Crystal & Space group & System & Functional & Remark & Result \\
\hline
freestanding rutile-type SnO$_2$ (P42/mnm) nanosheet with (110) faces and a thickness of 6 cation layers & - & 2×1 cell, bare, doped with 1 Ti for Sn per 43 Å² cell, dopants in the middle layers & r2SCAN+rVV10 & not checked against measurements & average bond-vector change from doping in the 1-from-surface cation layer, both-face mean 0.01 angstrom; average bond-vector change from doping in the 2-from-surface cation layer, both-face mean 0.01 angstrom; average bond-vector change from doping in the 3-from-surface cation layer, both-face mean 0.03 angstrom \\
Pt$_2$Al$_3$ & #164 & suspended (01$\bar{1}$2)-oriented film, 0.21 nm in thickness,, 3 atomic layers, 300 K, current along [2-1-10] & PBEsol + non-self-consistent spin-orbit coupling on rescaled r2SCAN geometries & not checked against measurements; very sensitive to the Fermi level & ballistic electrical conductance per unit width with a rigid -0.2 eV shift of the Fermi level 2.91 G₀/nm; ballistic electrical conductance per unit width with a rigid -0.1 eV shift of the Fermi level 1.67 G₀/nm; ballistic electrical conductance per unit width with a rigid +0.1 eV shift of the Fermi level 3.09 G₀/nm; ballistic electrical conductance per unit width with a rigid +0.2 eV shift of the Fermi level 4.04 G₀/nm \\
amorphous In-Zn oxide (In:Zn = 5:1) & - & H atom (neighbours In at 1.89 Å (which has 5 O), In at 1.92 Å (5 O); nearest O at 2.37 and 2.51 Å) at an O vacancy with one H 3.6 Å away (charge 0; as H on metal; the missing O was bonded to 4 In; the metals nearest to the vacant site are In at 2.0 Å, In at 2.2 Å, In at 2.4 Å, In at 2.5 Å and In at 3.5 Å) & HSE06 on r2SCAN geometries & a learned potential made the glass; it may ionize in a larger cell; this form is never the stable one in HSE06 & s contribution to the local spin moment in the PAW sphere 0.004 electrons \\
aqueous conversion of [Mn(C6H4O2)2(H2O)]²⁻ (distorted trigonal bipyramidal, sextet, ligand bound by 4 phenolic O) to [Mn(C6H4O2)2(H2O)2]²⁻ (square pyramidal, sextet, ligand bound by 3 phenolic O) & - & balanced by liquid water; ligand, in any protonation state: catecholate & PBE0-D3(BJ)/SMD//B3LYP-D4 with no outer waters & not checked against measurements & ΔG°(25 °C) 14.1 kJ mol⁻¹ \\
gaseous Ti(tBu)(OMe)3 & - & name: (tert-butyl)trimethoxotitanium & PBE0-D3(BJ)//ωB97X-D3(BJ) & not checked against measurements & vertical ionization energy 7.71 eV; adiabatic ionisation potential (AIP) 6.90 eV; adiabatic electron affinity (EA_a) 0.28 eV; anion vertical detachment energy 1.03 eV \\
NH$_2$/NH-terminated β-Si$_3$N$_4$(0001) with 6.0 NH$_2$ nm⁻² and 6.0 NH nm⁻² & - & C atom (in C5H7O2, which has no bond to the surface; bonded to 3 H and C; one of 2 alike) of reacted acetylacetone (enol) (split into C5H7O2 (with no bond to the surface) and H (on N)), coverage 0.67 per nm² & r2SCAN ΔSCF on r2SCAN+rVV10 geometries & not checked against measurements; other products may be lower & C 1s chemical shift relative to C bonded to 3 H and C in gas-phase Hacac, mean of 2 such atoms -2.12 eV; initial-state part of the C 1s shift (relative to C bonded to 3 H and C in gaseous Hacac, a mean over 2 such atoms) -1.21 eV; final-state (screening) part of the C 1s shift (relative to C bonded to 3 H and C in gaseous Hacac, a mean over 2 such atoms) -0.91 eV \\
reaction Ni(CH2CHCH2)(Cp)* → Ni(Cp)* + CH2CHCH2* on Ni/Si-terminated NiSi(111) precovered with 2.6 N(CH3)2 per nm² & - & 1.16 nm² cell & r2SCAN+rVV10//rev-vdW-DF2 & the same calculation in rev-vdW-DF2 missed its lab check on clean surfaces' barriers; the layer rearranges into a higher form than its reference, and a lower one may exist; the barrier may be too high, as the path starts above the reactants' lowest state & activation energy from the adsorbed reactant 1.02 eV \\
bimolecular gas-phase exchange ZnCl$_2$ + SiH$_2$I$_2$ → ZnClI + SiH$_2$ClI & - & - & CCSD(T)//ωB97X-D3(BJ) & not checked against measurements; its basis overbinds saddles with such heavy atoms, so the barrier is probably too low & activation enthalpy at 298 K relative to the separated reactants on the singlet surface 37.9 kJ mol⁻¹ \\
α-quartz GeO2 & P3121 & Y on Ge's site, net spin 1 μB at charge +2 and 2 μB at charge +1 & HISS & it has rearranged away from the named sites; the same atoms are lower as another defect; the spin is unsure; may be a broken-symmetry spin state & mass-weighted displacement ΔQ between charge states +2 and +1 3.26 amu^½ Å; largest single-atom relaxation between charge states +2 and +1 0.27 angstrom \\
V_O+H near the interface of the HfO$_2$/SiO$_2$/Si(001) stack (model 2) & - & 0.8 Å into the amorphous SiO2 from interface 1, the upper (001) face of Si against SiO2 & r²SCAN & one site in one model; the passivant doesn't stay bonded at the defect; its depth differs with its charge; not checked against measurements & E$_b$ vs. free H atom (E$_F$ at Si midgap, positive if bound) 1.28 eV; BE relative to gas-phase atomic H (E$_C$ − E$_F$ = 0 in Si, positive = favorable binding) 1.66 eV \\
first transition state in the aqueous cleavage of the Sn-O bond of Sn(OH)3-OIn(OH)2(H2O) (a cluster model of an oxide of In, Ga, Zn or Sn, such as IGZO or ITO) by H2O2 (keeping its O-O bond) & - & 3 further explicit waters, etchant at 1 mol/L, a path on which the metal first binds the new group; at this point: Sn-O forms and H transfer & ωB97M-V/SMD//B3LYP-D4 & - & Wiberg bond order (WBO) of the tin–oxygen bond to the leaving group 0.48; IAO charge on the central Sn atom 1.96 e; leaving-oxygen IAO charge -0.87 e; forming-bond Sn–O Wiberg index 0.05 \\
clean (101) surface of anatase TiO$_2$ & - & reaction Ti* + NbCl5(g) → [1 Nb in Ti's place, with 1 Cl adsorbed]* + TiCl4(g) at a top Ti atom (originally bonded to 5 O), 1.55 nm² cell & HSE06-D3(BJ)//r2SCAN+rVV10 & not checked against measurements & energy of reaction for the conversion -0.96 eV \\
amorphous In-Ga-Zn oxide (In:Ga:Zn = 3:2:1) & - & O atom (bonded to 3 In; 2.97 Å from the defect) at an O vacancy (charge +2; the missing O was bonded to 3 In and 1 Zn; nearest metals In at 2.3 Å, In at 2.3 Å, Zn at 2.5 Å, In at 2.5 Å and Ga at 3.4 Å) & LAK on r2SCAN geometries & such values missed their lab check; a learned potential made the glass; includes a lasting rearrangement of the glass; the sign means little, as η is near 1 & ¹⁷O quadrupolar coupling constant C_Q -3.63 MHz \\
AlF$_3$ & - & fluorine recoil atom, α-AlF3 structure, bonded to 2 Al, 176-atom cell at 0 K, kicked along [0.7 0.3 -1 0.95], 28° from pointing at a bonded neighbour, on a line that passes 0.8 Å from the F atom 5.0 Å ahead, one trajectory after a recoil of 42.8 eV & r2SCAN molecular dynamics & - & ΔE$_{pot}$ at 30.38 fs (relative to the pristine crystal) 22.63 eV; ΔE$_{pot}$ at 45.27 fs (relative to the pristine crystal) 24.60 eV; ΔE$_{pot}$ at 67.17 fs (relative to the pristine crystal) 27.78 eV; ΔE$_{pot}$ at 103.35 fs (relative to the pristine crystal) 23.37 eV; ΔE$_{pot}$ at 150.91 fs (relative to the pristine crystal) 21.71 eV; ΔE$_{pot}$ at 227.29 fs (relative to the pristine crystal) 18.00 eV \\
reaction Co(acac)2* → Co(acac)* + acac* on Si-terminated CoSi2(111) precovered with 2.7 acac per nm² & - & 1.49 nm² cell, acac: acetylacetonate & harmonic transition-state theory on r2SCAN+rVV10//rev-vdW-DF2 & the same calculation in rev-vdW-DF2 missed its lab check on clean surfaces' barriers; the barrier may be far too high, as the path may not begin at the reactant's lowest pose; the layer rearranges into a higher form than its reference, and a lower one may exist; the search may have missed a lower arrangement of the layer; may be too fast, as any rise to the separated fragments isn't counted; may be bound too weakly, as this method favours another spin & common logarithm of the reaction probability per surface collision from the gas phase at 300 °C, layer blocking not included -14.9 \\
Ga vacancy near the interface between Al$_2$O$_3$ and Ga-terminated GaAs(001) & - & 0.1 Å into the GaAs from interface 1, the upper cation-terminated (001) face of GaAs against Al2O3, at a site bonded to 2 As + 3 O & TASK & one site in one model; one charge is only metastable; includes a wider rearrangement of the stack; the defect moves or rebonds away from this site; not converged with the cell's size; the same calculation in HSE06 missed its lab check & +1/0 trap level above the GaAs valence band edge -0.34 eV; +1/-1 trap level above the GaAs valence band edge -0.15 eV \\
reaction MoHCp(CO)3* → MoH(cyclo[CCHCHCHCH])(CO)3* + H* on Mo(110) precovered with 1.7 (Cp) per nm² & - & 1.75 nm² cell & harmonic transition-state theory on r2SCAN+rVV10//rev-vdW-DF2 & the same calculation in rev-vdW-DF2 missed its lab check on clean surfaces' barriers; an adsorbed state may be short-lived; it may split as it lands; the barrier may be too high, as the path starts above the reactants' lowest state; may be too fast, as any rise to the separated fragments isn't counted & log10 k$_f$(200 °C) in s⁻¹ -5.4; log10 k$_f$(300 °C) in s⁻¹ -2.1; log10 k$_f$(400 °C) in s⁻¹ 0.3 \\
antipolar orthorhombic (Pbca) ZrO2 with uncompensated vacancies on 3.12% of the O sites & - & clamped to the polar phase's (001) plane at 0% biaxial strain, in its own lowest orientation, Zr32O62 cell & r2SCAN+rVV10 & not checked against measurements & smallest of the three pseudocubic lattice parameters 5.030 angstrom; intermediate-length cell edge in the pseudocubic setting 5.063 angstrom; longest edge of the pseudocubic cell 5.269 angstrom \\
shorted metal-ferroelectric-metal structure of Pca2_1 Hf$_{0.5}$Zr$_{0.5}$O$_2$(001) with Ti-terminated TiN(111) as top and bottom electrodes & - & 8 cation planes thick, ordered alloy, rock-salt TiN strained to fit the film, abrupt single-domain model, polarization counted from cubic fluorite, with Nb in place of the metal of the electrode's first plane at its top interface, polarized toward the top interface, at the interface that the polarization points away from & r2SCAN+rVV10 & not checked against measurements & vertical distance between the outermost film cations and the electrode's surface plane 2.80 angstrom; rumpling of the electrode's first atomic plane 0.15 angstrom; Bader charge per unit area of the electrode half nearer the interface 5.96 e/nm²; average Bader charge of the film's outermost O atoms -1.40 e; z(outermost O) − z(outermost cations) in the film (z pointing outward) 1.70 angstrom \\
interfacial Mo replacing Al in the CSL-matched interface of bcc Ta(110) with NiAl(110) & - & one solute atom per 0.70 nm², matched at 2:3 surface cells, rotated by 0°, Ta strained by 0.1% and 0.1% & r²SCAN & not checked against measurements; an idealized interface, with no sites tried inside the Ta; the conductor would break within itself first & E$_{seg}$,FS (substitutional site in bulk NiAl, solute on the NiAl fracture surface, negative if favourable) -0.35 eV \\
Ga$_2$O$_3$ & #12 & cleavage fracture on (010) planes, β-gallia-type structure, axes b < c < a, β = 104°, cut between atomic planes 1.52 Å apart, with Ga and O outermost on both sides & r²SCAN & not checked against measurements & unrelaxed cleavage energy (total for both faces) 5.01 J/m²; maximum traction under rigid separation 39.5 GPa; opening displacement at peak traction 0.45 angstrom; rigid W$_{sep}$ per broken bond 1.81 eV \\
HfZrO$_4$ & #7 & substitutional W impurity at the Hf site complexed with a H interstitial defect (W$_{\mathrm{Hf}}$–H$_{\mathrm{i}}$), net spin 2 μB at charge +1 and 1 μB at charge 0, in a metastable form at charge +1 & DD-r2SCAN & - & (1+/0) defect level above the top of the valence band 4.13 eV; (1+/0) defect level below the bottom of the conduction band 2.20 eV \\
bare Rh(111) substrate & - & ordered monolayer of the amine C10H6F17N (R-NH2 → RNH2*, R = 1H,1H,2H,2H-perfluorodecyl) & r2SCAN+rVV10 on rev-vdW-DF2 geometries & not checked against measurements; a small difference, which magnifies errors & grafting energy per additional molecule between grafting densities of 2.30 and 2.68 nm⁻² (negative = favourable) -2.1 eV; grafting energy per additional molecule between grafting densities of 2.68 and 3.22 nm⁻² (negative = favourable) -1.8 eV \\
In$_2$O$_3$ with an amorphous structure & - & O atom (bonded to 3 In at 2.04 to 2.17 Å) (the lower in coupling of 2 such), defect-free, quenched sample 7 & LAK on r2SCAN geometries & such values missed their lab check; a learned potential made the glass & ¹⁷O quadrupolar coupling constant C_Q 4.40 MHz \\